Computed values

r²SCAN gives Bi3InS6 (010) in P21/m (6.0 Å slab) (remark: doubtful: it includes the strain energy of another functional's geometry) an E_surf of 0.5 J m-2.

rev-vdW-DF2 gives the (10-10) surface of Hf2GaN in P63/mmc (5.5 Å film) (remark: doubtful: it includes the strain energy of another functional's geometry) an E_surf of 2.3 J m-2.

GGA-PBEsol predicts that TiNbWAl (110) in P4mm (11.5 Å slab) has an E_surf of 2.4 J m-2.

vdW-DF gives the (10-10) surface of In2GaN3 in P-3m1 (8.3 Å film) (remark: doubtful: it includes the strain energy of another functional's geometry) an E_surf of 1.7 J m-2.

DFT-LDA predicts that PtCu2Al (010) in C2/m (4.2 Å slab) (remark: doubtful: it includes the strain energy of another functional's geometry) has an E_surf of 2.5 J m-2.

DFT-LDA predicts that NaSnF2Cl (010) in P21/m (9.9 Å slab) (remark: doubtful: it includes the strain energy of another functional's geometry) has an E_surf of 0.5 J m-2.

HSE gives the (010) surface of InGa3AsSb3 in Cm (8.3 Å film) (remark: doubtful: it includes the strain energy of another functional's geometry) an E_surf of 0.3 J m-2.

HSE predicts that HfZr2CN2 (110) in I4/mmm (11.4 Å slab) (remark: doubtful: it includes the strain energy of another functional's geometry) has an E_surf of 1.7 J m-2.